PW91 predicts that IrCuAl$_{4}$ in P4/mmm has a computed E$_{gap}$ of 0.00 eV.
HSE06@PBE gives ordered Mg$_{0.5}$Cd$_{0.5}$S in R$\bar{3}$m (uniaxially strained by -2.4% along [11$\bar{2}$0], zero transverse strain) a computed E$_{gap}$ of 2.27 eV.